Computed values

At the ωB97X-D3(BJ) level, the product complex for the gas-phase ligand-exchange reaction VOCl₃ + AlH₃ → VH(O)Cl₂ + AlH₂Cl (singlet) shows a Al-Cl distance (bond that the reaction forms) of 2.08 Å and a Al-Cl Mayer bond order (bond that the reaction forms) of 1.21.
At the PBE0-D3(BJ) level, gaseous AlCl3(NH3) shows a Al-Cl distance (centre to ligand) of 2.111 Å, a Al-N distance (centre to ligand) of 1.994 Å, an intrinsic atomic orbital charge on the central Al of 0.99 e and a Bader charge on the central Al of 2.44 e.
According to ωB97X-D3(BJ), the gas-phase ligand exchange AlCl3 + Al(N(CH3)2)3 → Al(N(CH3)2)Cl2 + Al(N(CH3)2)2Cl has a Al-Cl distance (reacting bond in the first reactant) of 2.07 Å, a Al-Cl Mayer bond order (reacting bond in the first reactant) of 1.27, a Hirshfeld charge on the Al in the first reactant of 0.54 e, a Al-N distance (reacting bond in the second reactant) of 1.78 Å, a Al-N Mayer bond order (reacting bond in the second reactant) of 1.11 and a Hirshfeld charge on the Al in the second reactant of 0.58 e.
At the ωB97X-D3(BJ) level, a ligand-transfer intermediate in the gas-phase reaction ScCl₃ + AlH₃ → ScHCl₂ + AlH₂Cl (singlet, with both the old and the new bonds) shows a Al-Cl distance (bond that the reaction forms) of 2.32 Å and a Al-Cl Mayer bond order (bond that the reaction forms) of 0.58.
At the ωB97X-D3(BJ) level, the saddle point for the gas-phase NbCl₅ + Al(C₂H₅)₃ → Nb(C₂H₅)Cl₄ + Al(C₂H₅)₂Cl ligand-exchange reaction (singlet path, step 2 of 2) shows a Al-Cl distance (bond that the reaction forms) of 2.18 Å and a Al-Cl Mayer bond order (bond that the reaction forms) of 0.82.
According to ωB97X-D3(BJ), the formation of AlCl₂ and HCl from AlCl₃ and a free H atom via gas-phase abstraction has a Al-Cl distance (reacting bond in the first reactant) of 2.07 Å, a Al-Cl Mayer bond order (reacting bond in the first reactant) of 1.27 and a Hirshfeld charge on the Al in the first reactant of 0.54 e.
At the ωB97X-D3(BJ) level, gaseous AlCl2⁻ (singlet, anion of: aluminium dichloride) shows a Al-Cl distance (center to ligand) of 2.270 Å and a Cl-Al-Cl angle of 98 degrees.
At the ωB97X-D3(BJ) level, the product complex for the gas-phase ligand-exchange reaction MoOCl₄ + AlH(CH₃)₂ → MoH(O)Cl₃ + Al(CH₃)₂Cl (singlet) shows a Al-Cl distance (bond that the reaction forms) of 2.24 Å and a Al-Cl Mayer bond order (bond that the reaction forms) of 0.70.
At the ωB97X-D3(BJ) level, the product complex for the gas-phase ligand-exchange reaction MoOCl₄ + Al(C₂H₅)₃ → MoO(C₂H₅)Cl₃ + Al(C₂H₅)₂Cl (singlet) shows a Al-Cl distance (bond that the reaction forms) of 2.26 Å and a Al-Cl Mayer bond order (bond that the reaction forms) of 0.69.
According to ωB97X-D3(BJ), the reactant complex of the gas-phase protolysis AlCl3 + HCOOH → Al(HCOO)Cl2 + HCl (singlet) has a Al-Cl distance (bond that the reaction breaks) of 2.16 Å, a Al-Cl Mayer bond order (bond that the reaction breaks) of 0.96, a H-O distance (bond that the reaction breaks) of 1.01 Å, a H-O Mayer bond order (bond that the reaction breaks) of 0.84, a Al-O distance (bond that the reaction forms) of 1.88 Å and a Al-O Mayer bond order (bond that the reaction forms) of 0.61.
According to ωB97X-D3(BJ), gaseous AlCl2(PH3)⁺ (singlet, cation of: dichloro(phosphine)aluminium) has a Al-Cl distance (center to ligand) of 2.032 Å, a Al-P distance of 2.407 Å, a Cl-Al-Cl angle of 138 degrees, a smallest Cl-Al-P angle of 110 degrees and a largest Cl-Al-P angle of 112 degrees.
According to ωB97X-D3(BJ), an intermediate of the gas-phase ligand exchange NbCl5 + Al(C2H5)3 → Nb(C2H5)Cl4 + Al(C2H5)2Cl (singlet, with both the old and the new bonds) has a Al-Cl distance (bond that the reaction forms) of 2.25 Å and a Al-Cl Mayer bond order (bond that the reaction forms) of 0.60.
At the ωB97X-D3(BJ) level, the precursor complex in the gas-phase ligand metathesis of AlCl₃ with Al(CH₃)₃ giving Al(CH₃)Cl₂ and Al(CH₃)₂Cl (singlet) shows a Al-Cl distance (bond that the reaction forms) of 5.07 Å and a Al-Cl Mayer bond order (bond that the reaction forms) of 0.00.
According to ωB97X-D3(BJ), the precursor complex in the gas-phase ligand metathesis of SnCl₄ with AlI₃ giving SnCl₃I and AlClI₂ (singlet) has a Al-Cl distance (bond that the reaction forms) of 2.27 Å and a Al-Cl Mayer bond order (bond that the reaction forms) of 0.69.
According to ωB97X-D3(BJ), the precursor complex in the gas-phase ligand metathesis of PtCl₂(CO)₂ with AlI₃ giving PtClI(CO)₂ and AlClI₂ (singlet) has a Al-Cl distance (bond that the reaction forms) of 2.30 Å and a Al-Cl Mayer bond order (bond that the reaction forms) of 0.66.
According to ωB97X-D3(BJ), a ligand-transfer intermediate in the gas-phase reaction WCl₆ + AlI₃ → WCl₅I + AlClI₂ (singlet, with both the old and the new bonds, off the path) has a Al-Cl distance (bond that the reaction forms) of 2.21 Å and a Al-Cl Mayer bond order (bond that the reaction forms) of 0.79.
According to ωB97X-D3(BJ), gaseous AlCl2(Me-amd)⁻ (doublet, anion of: dichloro(N,N'-dimethylacetamidinato)aluminium) (remark: the ion is at best metastable) has a Al-Cl distance (center to ligand) of 2.176 Å, a Al-N distance (center to ligand) of 1.833 Å, a Cl-Al-Cl angle of 105 degrees, a smallest Cl-Al-N angle of 118 degrees, a largest Cl-Al-N angle of 120 degrees and a N-Al-N angle of 75 degrees.
At the ωB97X-D3(BJ) level, the precursor complex in the gas-phase ligand metathesis of RhCl(CO)₂ with AlH₃ giving RhH(CO)₂ and AlH₂Cl (singlet) shows a Al-Cl distance (bond that the reaction forms) of 4.29 Å and a Al-Cl Mayer bond order (bond that the reaction forms) of 0.04.
At the ωB97X-D3(BJ) level, the product complex of the gas-phase ligand exchange TiCpCl3 + Al(CH3)3 → Ti(CH3)CpCl2 + Al(CH3)2Cl (singlet) shows a Al-Cl distance (bond that the reaction forms) of 2.25 Å and a Al-Cl Mayer bond order (bond that the reaction forms) of 0.66.
At the PBE0-D3(BJ) level, gaseous AlCl3(py) (py: pyridine) shows a Al-Cl distance (centre to ligand) of 2.116 Å, a Al-N distance (centre to ligand) of 1.979 Å, an intrinsic atomic orbital charge on the central Al of 0.97 e and a Bader charge on the central Al of 2.44 e.
According to ωB97X-D3(BJ), the precursor complex in the gas-phase ligand metathesis of WO₂Cl₂ with Al(CH₃)₃ giving WO₂(CH₃)Cl and Al(CH₃)₂Cl (singlet) has a Al-Cl distance (bond that the reaction forms) of 3.92 Å and a Al-Cl Mayer bond order (bond that the reaction forms) of 0.00.
According to ωB97X-D3(BJ), gaseous AlCl3(C2H4) (name: trichloro(ethylene)aluminium) has a Al-Cl distance (center to ligand) of 2.096 Å, a Al-C distance (center to ligand) of 2.534 Å, a smallest C2H4-Al-Cl angle of 96 degrees, a largest C2H4-Al-Cl angle of 102 degrees and a Cl-Al-Cl angle of 117 degrees.
At the ωB97X-D3(BJ) level, the saddle point for the gas-phase GeCl₄ + Al(CH₃)₃ → GeCl₃CH₃ + Al(CH₃)₂Cl ligand-exchange reaction (singlet path) shows a Al-Cl distance (forming bond) of 2.37 Å and a Al-Cl Mayer bond order (forming bond) of 0.48.
At the ωB97X-D3(BJ) level, a ligand-transfer intermediate in the gas-phase reaction MoOCl₄ + AlI₃ → MoOCl₃I + AlClI₂ (singlet, with both the old and the new bonds) shows a Al-Cl distance (bond that the reaction forms) of 2.27 Å and a Al-Cl Mayer bond order (bond that the reaction forms) of 0.66.
According to ωB97X-D3(BJ), a ligand-transfer intermediate in the gas-phase reaction AlCl₃ + AlI₃ → AlCl₂I + AlClI₂ (singlet, with both the old and the new bonds) has a Al-Cl distance (bond that the reaction forms) of 2.27 Å and a Al-Cl Mayer bond order (bond that the reaction forms) of 0.68.
At the ωB97X-D3(BJ) level, the gas-phase ligand exchange MoCp2Cl2 + AlH3 → MoHCp2Cl + AlH2Cl shows a Al-Cl distance (new bond in the second product) of 2.10 Å, a Al-Cl Mayer bond order (new bond in the second product) of 1.18 and a Hirshfeld charge on the Al in the second product of 0.52 e.
According to ωB97X-V, the transition state of the gas-phase ligand exchange MoOCl4 + AlH3 → MoH(O)Cl3 + AlH2Cl (singlet path, step 2 of 2) has a Al-Cl distance (bond that the reaction forms) of 2.19 Å and a Al-Cl Mayer bond order (bond that the reaction forms) of 0.81.
At the PBE0-D3(BJ) level, gaseous AlCl2(dmp) (dmp: 3-dimethylaminopropyl) shows a Al-Cl distance (centre to ligand) of 2.137 Å, a Al-C distance (centre to ligand) of 1.965 Å, a Al-N distance (centre to ligand) of 2.034 Å, an intrinsic atomic orbital charge on the central Al of 0.97 e and a Bader charge on the central Al of 2.39 e.
At the ωB97X-D3(BJ) level, Al(CH₃)₂Cl + SiCl₃ → Al(CH₃)₂ + SiCl₄ (abstraction, gas phase) shows a Al-Cl distance (reacting bond in the first reactant) of 2.11 Å, a Al-Cl Mayer bond order (reacting bond in the first reactant) of 1.14 and a Hirshfeld charge on the Al in the first reactant of 0.58 e.
At the ωB97X-D3(BJ) level, the product complex of the gas-phase ligand exchange PtCl2(CO)2 + AlH(CH3)2 → PtHCl(CO)2 + Al(CH3)2Cl (singlet) shows a Al-Cl distance (bond that the reaction forms) of 2.19 Å and a Al-Cl Mayer bond order (bond that the reaction forms) of 0.88.
At the ωB97X-D3(BJ) level, the protolytic elimination of HCl from AlCl₃ + CH₃OH to form Al(CH₃O)Cl₂ in the gas phase shows a Al-Cl distance (reacting bond in the first reactant) of 2.07 Å, a Al-Cl Mayer bond order (reacting bond in the first reactant) of 1.27, a Hirshfeld charge on the Al in the first reactant of 0.54 e, a H-O distance (reacting bond in the second reactant) of 0.96 Å and a H-O Mayer bond order (reacting bond in the second reactant) of 0.98.
At the ωB97X-D3(BJ) level, the transition state of the gas-phase ligand exchange SiHCl3 + AlH(CH3)2 → SiH2Cl2 + Al(CH3)2Cl (singlet path) shows a Al-Cl distance (forming bond) of 2.25 Å and a Al-Cl Mayer bond order (forming bond) of 0.68.